Simulation summary

We ran SCAN on tetragonal Ga₂InZr (I4̄m2) and found that its DOS near E_F (about ±0.2 eV) is 0.258 states/eV per atom and its mean carrier speed at the Fermi energy is 8.207 10⁵ m/s. When tetragonal BiNY₂ (P4/nmm) (ε_biax = +1% in the (110) plane) is calculated with AM05, the DOS near E_F (about ±0.2 eV) is 0.111 states/eV per atom, the ΔE vs. the undeformed cell is 2.526 meV/atom and the avg. in-plane stress (+ = tension) is 1.749 GPa.